Calculated properties

At the r²SCAN level, AlAuSc (P-62c) shows an interband ε2 (3 eV) of 11 and an interband ε2 (5 eV) of 6.7. According to r²SCAN+rVV10, Y₆Sb₃AsS₂ (C2/m) has an interband ε2 (3 eV) of 10 and an interband ε2 (5 eV) of 7.9. At the r²SCAN level, Al₅Au₃Y₂ (Ibam) shows an interband ε2 (0.5 eV) of 67, an interband ε2 (0.75 eV) of 52, an interband ε2 (1 eV) of 29, an interband ε2 (1.25 eV) of 22, an interband ε2 (1.5 eV) of 18 and an interband ε2 (2 eV) of 15. According to r²SCAN, Ag₅Mg₁₂Ba₂ (R-3m) has an interband ε2 (3 eV) of 6.9 and an interband ε2 (5 eV) of 2.0. At the r²SCAN level, Zn₂CuTa (P4mm) shows an interband ε2 (3 eV) of 19 and an interband ε2 (5 eV) of 11. According to r²SCAN+rVV10, SnBaAs (P4/nmm) has an interband ε2 (0.5 eV) of 1.5, an interband ε2 (0.75 eV) of 2.1, an interband ε2 (1 eV) of 2.3, an interband ε2 (1.25 eV) of 7.5, an interband ε2 (1.5 eV) of 10 and an interband ε2 (2 eV) of 9.3. According to r²SCAN, In₂Ag₂Sr (I4/mmm) has an interband ε2 (3 eV) of 5.6 and an interband ε2 (5 eV) of 3.9. At the r²SCAN level, Rh₆Mg₅Ge (Immm) shows an interband ε2 (0.5 eV) of 61, an interband ε2 (0.75 eV) of 34, an interband ε2 (1 eV) of 20, an interband ε2 (1.25 eV) of 13, an interband ε2 (1.5 eV) of 13 and an interband ε2 (2 eV) of 15. At the r²SCAN level, Ga₃Co₄Sc (P4/mmm) shows an interband ε2 (0.5 eV) of 24, an interband ε2 (0.75 eV) of 23, an interband ε2 (1 eV) of 17, an interband ε2 (1.25 eV) of 19, an interband ε2 (1.5 eV) of 20 and an interband ε2 (2 eV) of 20. At the r²SCAN+rVV10 level, IrNiSr₂Ge₂ (Ibam) shows an interband ε2 (3 eV) of 8.0 and an interband ε2 (5 eV) of 4.5. According to r²SCAN, Pd5InS (P4/mmm) has an interband ε2 (3 eV) of 11 and an interband ε2 (5 eV) of 5.5. According to r²SCAN, RhZnGa (Pmmm) has an interband ε2 (3 eV) of 4.9 and an interband ε2 (5 eV) of 9.5. At the r²SCAN level, Pd₃NaGe₂ (Imma) shows an interband ε2 (0.5 eV) of 38, an interband ε2 (0.75 eV) of 27, an interband ε2 (1 eV) of 35, an interband ε2 (1.25 eV) of 22, an interband ε2 (1.5 eV) of 19 and an interband ε2 (2 eV) of 15. According to r²SCAN, FeSc₃C₄ (Immm) has an interband ε2 (0.5 eV) of 29, an interband ε2 (0.75 eV) of 22, an interband ε2 (1 eV) of 20, an interband ε2 (1.25 eV) of 21, an interband ε2 (1.5 eV) of 15 and an interband ε2 (2 eV) of 16. At the r²SCAN level, LaCu9Ag2 (R-3m) shows an interband ε2 (0.5 eV) of 139, an interband ε2 (0.75 eV) of 65, an interband ε2 (1 eV) of 40, an interband ε2 (1.25 eV) of 30, an interband ε2 (1.5 eV) of 23 and an interband ε2 (2 eV) of 13. At the r²SCAN level, Co₂ScP₂ (P4/nmm) shows an interband ε2 (3 eV) of 14 and an interband ε2 (5 eV) of 7.9. According to r²SCAN, TmPtSi (Pnma) has an interband ε2 (0.5 eV) of 35, an interband ε2 (0.75 eV) of 23, an interband ε2 (1 eV) of 18, an interband ε2 (1.25 eV) of 16, an interband ε2 (1.5 eV) of 20 and an interband ε2 (2 eV) of 14. According to r²SCAN, Li5Pd6Sn (Cmmm) has an interband ε2 (3 eV) of 8.0 and an interband ε2 (5 eV) of 3.9. At the r²SCAN level, Ga₄Na (I4/mmm) shows an interband ε2 (0.5 eV) of 56, an interband ε2 (0.75 eV) of 23, an interband ε2 (1 eV) of 11, an interband ε2 (1.25 eV) of 8.0, an interband ε2 (1.5 eV) of 11 and an interband ε2 (2 eV) of 20. At the r²SCAN level, Nb4Ga2C (Fd-3m) shows an interband ε2 (3 eV) of 18 and an interband ε2 (5 eV) of 12. At the r²SCAN level, Ni₂NbB₂ (I4/mmm) shows an interband ε2 (0.5 eV) of 70, an interband ε2 (0.75 eV) of 41, an interband ε2 (1 eV) of 28, an interband ε2 (1.25 eV) of 23, an interband ε2 (1.5 eV) of 22 and an interband ε2 (2 eV) of 21. At the r²SCAN level, PdNb₁₄Ta (Cmmm) shows an interband ε2 (3 eV) of 19 and an interband ε2 (5 eV) of 17. At the r²SCAN level, HfMoCo4 (F-43m) shows an interband ε2 (3 eV) of 26 and an interband ε2 (5 eV) of 7.5. At the r²SCAN level, RhNi₂Sb (I-4m2) shows an interband ε2 (0.5 eV) of 63, an interband ε2 (0.75 eV) of 37, an interband ε2 (1 eV) of 35, an interband ε2 (1.25 eV) of 32, an interband ε2 (1.5 eV) of 27 and an interband ε2 (2 eV) of 18.